bare anatase TiO2(101), C atom (bonded to 3 H and C; one of 2 alike) of intact adsorbed AlMe2(OiPr), coverage 0.86 per nm²
functional: r2SCAN ΔSCF on r2SCAN+rVV10 geometries
remark: its lab check passed, but had no case like this
EB(C 1s) (adsorbate-free surface E_vac = 0, calibrated to one experimental line): 289.74 eV